First-principles data

ordered CdTe0.5Se0.5 (space group P-4m2); rSCAN (remark: doubtful: it includes the strain energy of another functional's geometry); energy of mixing from CdTe and CdSe in the F-43m structure 15.00 meV/atom